According to PET-OMAD-S (machine-learned potential), CdHg$_{5}$Te$_{6}$ (space group P31m) has a formation energy from the elements of -0.17 eV/atom.